Crystal  System  Theory  Remark  ¹⁷O quadrupolar coupling constant C_Q [MHz]
low-density amorphous InGaZnO₄ (5.53 g/cm³)  O atom (bonded to 1 In, 1 Ga and 2 Zn; to 1 In, 1 Ga and 1 Zn without the defect; 2.58 Å from the defect) at an O vacancy (charge 0; the missing O was bonded to 1 In, 1 Ga and 1 Zn; nearest metals Ga at 1.6 Å, In at 1.8 Å, Zn at 1.9 Å, Zn at 3.1 Å and Zn at 3.1 Å)  HSE06 on r²SCAN geometries  such values missed their lab check; a learned potential made the glass; includes a lasting rearrangement of the glass  6.54